| Compound | Space group | Case | Theory | Remark | Result |
|---|---|---|---|---|---|
| reaction HfH(cyclo[CCHCHCHCH])Cp(NH)* → HfH(cyclo[CCHCHCHCH])(NH)* + (Cp)* on Hf/N-terminated HfN(100) | - | - | harmonic transition-state theory on rev-vdW-DF2 | this method missed its lab check on barriers; the saddle has no imaginary mode on a rigid slab; the barrier may be too low, as DFT didn't follow the whole path | log10 kf(200 °C) in s⁻¹ 2.9; log10 kf(300 °C) in s⁻¹ 4.5; log10 kf(400 °C) in s⁻¹ 5.6; log10 of the backward rate constant in site⁻¹ s⁻¹ at 300 °C and unit coverages 4.6 |
| a-InZnO (In:Zn = 1:2) | - | O atom (bonded to 2 In and 2 Zn; 2.95 Å from the defect) at an O vacancy with two H 4.3 Å away (charge 0; as two H on metals; the missing O was bonded to 4 In; the metals nearest to the vacant site are In at 2.2 Å, In at 2.7 Å, In at 2.7 Å, In at 2.9 Å and Zn at 3.0 Å) | HSE06 on r²SCAN geometries | such values missed their lab check; a learned potential made the glass; includes a lasting rearrangement of the glass; the sign means little, as η is near 1 | ¹⁷O quadrupole coupling C_Q (eQV_zz/h) -2.56 MHz |
| amorphous SiO2 with 4.1 OH/nm² | - | band of the Si-O stretch of OH bonded to Si (mixed with the antisymmetric Si-O stretch of OH bonded to Si; bend of OH bonded to Si; the higher in wavenumber of 2 such; one mode per cell), 1.5 nm² surface cell | rev-vdW-DF2 | one small patch, and a learned potential made the glass | mean bond distance of the stretching bonds 1.605 Å |
| H-covered InN(000-1) | - | reaction GaH(g) + H* → GaH2* (insertion in a surface bond) at a surface N atom, H on three top atoms in four, 1.30 nm² cell | rev-vdW-DF2//r²SCAN+rVV10 | not checked against measurements | forward reaction barrier from the adsorbed state 1.23 eV; ETS − E(separated reactants) -0.18 eV; reverse barrier 1.06 eV |
| the reaction Nb(CH3)3Cl2* → Nb(CH3)2Cl2* + CH3* on Si-terminated NbSi2(10-12) precovered with 7.8 Cl per nm² | - | 1.53 nm² cell | harmonic transition-state theory on RPBE//rev-vdW-DF2 | the surface itself rearranges; an adsorbed state may be short-lived; the layer has a lower arrangement that the search missed; DFT didn't follow the whole path; may be too fast, as any rise to the separated fragments isn't counted; the reactant is unbound in this method, so this means little | log10 kf(200 °C) in s⁻¹ -2.1; log10 kf(300 °C) in s⁻¹ 0.4; log10 kf(400 °C) in s⁻¹ 2.2 |
| [LaCl2(OH)(H2O)4] (solvent: water) | - | distorted pentagonal bipyramidal, singlet | B3LYP-D4/C-PCM with no outer waters | - | shortest bond distance d(La–Cl) 2.923 Å; greatest distance from La to a bonded Cl atom 2.936 Å; bond distance between lanthanum and the hydroxyl oxygen 2.281 Å; shortest La–OH2 bond length 2.646 Å; La–H2O bond length (max) 2.684 Å |
| hexagonal La2O3 | - | oxygen-germanium pair (O_i–Ge_La), charge -1, on the O site with 4 La at 2.37 to 2.45 Å, atom: O with 4 La at 2.30 to 2.63 Å and 3 O at 2.84 to 2.87 Å, part of the defect | r²SCAN | - | ground-state partial charge on oxygen from Bader analysis -1.36 e |
| amorphous In-Ga-Zn oxide (In:Ga:Zn = 2:1:2) | - | In atom (with a share of the trapped electrons; neighbours O at 2.02, 2.06 and 2.16 Å; nearest metal Zn at 2.70 Å; 1.62 Å from the defect) at an O vacancy (charge 0; the missing O was bonded to 1 In, 1 Ga and 1 Zn; nearest metals Ga at 1.6 Å, In at 1.6 Å, Zn at 2.0 Å, In at 3.3 Å and Zn at 3.4 Å) | r²SCAN | not checked against measurements; a learned potential made the glass; with the core hole its sign may differ | In 1s BE shift (initial state only) vs. mean In BE of the defect-free film 0.43 eV; initial-state contribution to the In 1s binding energy shift, referenced to the same atom with no defect present 0.65 eV |
| Pd2Si | P-62m | Sc migration by the vacancy mechanism, on Pd's site, paired with a vacancy of Pd | RPBE on r²SCAN geometries | the same calculation in r2SCAN missed its lab check | Ea for diffusion at constant cv 0.99 eV |
| Ga2O3 in the amorphous phase | - | O atom (bonded to 3 Ga; 2.92 Å from the defect) at an O vacancy (charge +2; the missing O was bonded to 3 Ga; nearest metals Ga at 1.9 Å, Ga at 2.2 Å, Ga at 2.9 Å, Ga at 3.0 Å and Ga at 3.2 Å) | HSE06 on r²SCAN geometries | such values missed their lab check; a learned potential made the glass; includes a lasting rearrangement of the glass | ¹⁷O quadrupole coupling C_Q (eQV_zz/h) 5.88 MHz |
| a-GaZnO (Ga:Zn = 1:1) | - | Ga atom (neighbours O at 1.82, 1.82, 1.86 and 1.91 Å; nearest metal Zn at 3.08 Å; 4.43 Å from the defect) at an O vacancy (charge +1; the missing O was bonded to 2 Ga and 1 Zn; nearest metals Ga at 1.6 Å, Ga at 2.0 Å, Zn at 2.4 Å, Zn at 3.1 Å and Zn at 3.2 Å) | r²SCAN | not checked against measurements; a learned potential made the glass; this method's Ga and In couplings were 30 to 70% too small in two measured radicals; the isotropic part lacks core polarization; this form is never the stable one in HSE06 | Fermi contact term of the ⁶⁹Ga nucleus 39.7 MHz; smallest-magnitude principal value of the ⁶⁹Ga hyperfine tensor 37.0 MHz; intermediate-magnitude principal component of the gallium-69 hyperfine interaction 37.5 MHz; ⁶⁹Ga hyperfine principal value (largest in magnitude) 44.5 MHz |
| zincite (ZnO) | - | substitutional rhenium on the zinc site, energetically preferred configuration in each charge state | HSEsol | not checked against measurements | lowest principal value of the defect elastic dipole, q = +2, Fermi energy at the valence-band maximum (expansion positive) 6.9 eV; elastic dipole tensor, middle principal component, q = +2, EF at VBM, positive if the defect expands the lattice 10.6 eV; highest principal component of the elastic dipole tensor, P_max (charge state +2, Fermi level at the valence band maximum, positive for expansion of the host) 17.5 eV |